Simulation summary

wurtzite aluminum nitride, Ti_{Al}-Zr_{Al} pair, charge +1, spin 1/2, about Cs symmetry, nucleus: Al with 4 N at 1.87 to 1.90 Å, 2.96 Å from the atom with the most spin, mean of 2 alike | DD-PBE0 on HSE06 geometries | ²⁷Al quadrupolar coupling constant 3.76 MHz | integrated spin magnetization in the atom's Voronoi volume 0.002 electrons
α-Al2O3 [R-3c], Y on Al's site next to Zn on Al's site, charge 0, spin 1/2, about C1 symmetry, nucleus: Al with 6 O at 1.82 to 1.98 Å, 1.98 Å from the atom with the most spin | PBEsol on HSE06 geometries | ²⁷Al quadrupolar coupling constant -3.60 MHz | integrated spin magnetization in the atom's Voronoi volume -0.005 electrons